compound	space group	case	functional	remark	isotropic ¹⁷⁵Lu hyperfine coupling a [MHz]	anisotropic ¹⁷⁵Lu hyperfine constant b (A∥ = a + 2b) [MHz]
monoclinic HfO2	P21/c	Lu on Hf's site next to Lu on Hf's site, charge -1, spin 1/2, about C1 symmetry, nucleus: Lu with 7 O at 2.16 to 2.29 Å, part of the defect, 2.23 Å from the atom with the most spin	HSE06	this charge is never the stable one; the isotropic part lacks core polarization	-34.2	-1.11